First-principles data

When the neutral Au vacancy in AuCu₃ (space group I4/mmm) (32-atom cell) is calculated with r2SCAN, the mean radial displacement of the defect's first coordination shell (positive outward) is -0.079 Å and the maximum host-atom displacement Δr_max is 0.081 Å.